Calculations on a (110)-oriented slab of AlAs (about 8 Å thick, with N for the outermost As) with BLYP yield a WF of 4.60 eV.

With r²SCAN, we obtain for a (11$\bar{2}$0)-oriented surface of Y$_{2}$Sc$_{2}$Si$_{3}$ (P$\bar{6}$m2, hexagonal) (9.4 Å film) a WF of 3.66 eV.

With PBE, we obtain for the (11-20) surface of NiPt (R-3m) (9.4 Å film) a WF of 4.65 eV.

With vdW-DF, we obtain for a (0001)-oriented surface of V$_{3}$S$_{4}$ (P6$_{3}$/m, hexagonal) (4.8 Å film) (remark: doubtful) a WF of 4.57 eV.

With PBE, we obtain for a (110)-oriented surface of HfTi$_{2}$Fe (P4/mmm, tetragonal) (8.4 Å film) (remark: doubtful) a WF of 4.08 eV.

With PBE, we obtain for a (10$\bar{1}$0)-oriented surface of PdCo$_{2}$ (P6$_{3}$/mmc, hexagonal) (7.2 Å film) a WF of 4.43 eV.

With PBEsol, we obtain for a (0001)-oriented surface of Ag$_{3}$Cd (P6$_{3}$/mmc, hexagonal) (4.8 Å film) a WF of 4.52 eV.

With revPBE, we obtain for the (11-20) surface of MoRu (P-6m2) (4.1 Å film) a WF of 3.98 eV.

With PBE, we obtain for the (110) surface of RhNiAl2 (P4/mmm) (8.4 Å film) a WF of 4.76 eV.

Calculations on a (010)-oriented slab of ordered W$_{0.5}$Mo$_{0.5}$Si$_{2}$ (about 8 Å thick ({001} on the underlying tetragonal axes)) with PBEsol yield a WF of 4.46 eV.

With LDA, we obtain for the (001) surface of CuAl5 (P2/m) (6.7 Å film) a WF of 4.22 eV.

Calculations on a (001)-oriented surface of fcc Cu (14.3 Å film) with PBEsol yield a WF of 4.66 eV. Experimentally, it has a work function of 4.6 eV (single crystal, (001) face).